| formula | case | method | remark | result |
|---|---|---|---|---|
| amorphous SiO2 surface model (OH coverage = 4.1 nm⁻²) | band of the skeletal bend at CH bonded to two C and Hf (mixed with the skeletal bend at Hf bonded to five C and three O; bend of CH bonded to two C and Hf; 2 modes per cell) at the reacting site after the step O-H* + (O)2Hf(C5H5)(NMe2)* → (O)3Hf(C5H5)* + HNMe2 (earlier: HfCp(NMe2)3 binds at O-H and loses NMe2 as HNMe2, then the grafted group loses NMe2 as HNMe2 to another O-H), in-plane cell area of 1.5 nm² | rev-vdW-DF2 | not checked against measurements; one small patch, and a learned potential made the glass; the product may have lower forms | IR band intensity per simulation cell (electric field along the surface normal) 1.1 km/mol |
| amorphous Al2O3 surface model (OH coverage = 7.2 nm⁻²) | band of the symmetric Al-O stretch of OH bonded to two Al (one mode per cell), in-plane cell area of 1.1 nm² | rev-vdW-DF2 | not checked against measurements; one small patch, and a learned potential made the glass; less sure, as it couples to atoms that were held | IR band intensity per simulation cell (electric field along the surface normal) 17 km/mol |
| OH-terminated Si(111) (one OH per surface Si atom) | band of the bend of OH bonded to Si (mixed with the motion of the slab's own bonds; Si-O stretch of OH bonded to Si; 8 modes per cell) at the reacting site before the step O-H* + HfCl4 → O-HfCl3* + HCl, in-plane cell area of 1.2 nm² | DFT (PBEsol) | not checked against measurements; an idealized termination; rough, from few k-points | IR intensity per cell summed over both in-plane directions 690 km/mol |
| β-Si3N4(0001) with 6.0 NH2 and 6.0 NH per nm² | band of the antisymmetric N-H stretch of hydrogen-bonded NH2 bonded to Si (one mode per cell) at the reacting site after the step N-H* + RuCp2 → N-Ru(C5H5)* + CpH, 1.5 nm² cell | rev-vdW-DF2 | not checked against measurements; the product may have lower forms | IR band intensity per simulation cell (electric field along the surface normal) 16 km/mol |
| amorphous HfO2 with 6.7 OH per nm² | band of the O-H stretch of weakly hydrogen-bonded OH bonded to two Hf (the higher in wavenumber of 2 such; 2 modes per cell) at the reacting site before the step O-H* + O-HfCl3* → (O)2HfCl2* + HCl (earlier: HfCl4 binds at O-H and loses Cl as HCl), 1.2 nm² cell | r2SCAN+rVV10 | not checked against measurements; one small patch, and a learned potential made the glass | IR band intensity per simulation cell (electric field along the surface normal) 51 km/mol |
| Ru(0001) (clean) | band of the C-C stretch of CH bonded to two C and two Ru (mixed with the bend of CH bonded to two C and Ru; the higher in wavenumber of 2 such; one mode per cell) at the reacting site after the step RuCp2 → C10H9Ru* + H* (RuCp2 dissociates at a C-H bond of a ring), in-plane cell area of 1.0 nm² | r2SCAN+rVV10 | not checked against measurements; the product may have lower forms | IR band intensity per simulation cell (electric field along the surface normal) 0.1 km/mol |